Calculated properties

ordered Ta$_{0.25}$Nb$_{0.75}$C (Pm$\bar{3}$m) / r²SCAN / bulk modulus B$_0$ 320 GPa
K2Cd2Te3 (C2/c) / r2SCAN+rVV10 / bulk modulus B$_0$ 22 GPa
LiHf3S6 (P-3m1) / r2SCAN+rVV10 / bulk modulus B$_0$ 46 GPa
MgAl2SiP4 (Pmc21) / r²SCAN / bulk modulus B$_0$ 85 GPa
InSb-IV (Cmcm) / r2SCAN+rVV10 / bulk modulus B$_0$ 43 GPa; vs lab value: InSb (zincblende, F-43m): bulk modulus 47 GPa
BeMn (Pm$\bar{3}$m) / PBEsol / bulk modulus B$_0$ 163 GPa
SnHgRa$_2$ (Pmma) / r²SCAN / bulk modulus B$_0$ 22 GPa
Co$_4$Cu$_3$CaO$_{12}$ (Im$\bar{3}$) / r²SCAN / bulk modulus B$_0$ 231 GPa
ZnSb$_2$O$_6$ (P4$_2$/mnm) / r²SCAN / bulk modulus B$_0$ 197 GPa
Fe5Co7Si4 (P-43m) / r²SCAN / bulk modulus B$_0$ 238 GPa
Y$_2$La$_4$O$_9$ (C2/m) / r²SCAN / bulk modulus B$_0$ 136 GPa
Al$_2$CdSiP$_4$ (I$\bar{4}$2m) / r²SCAN / bulk modulus B$_0$ 87 GPa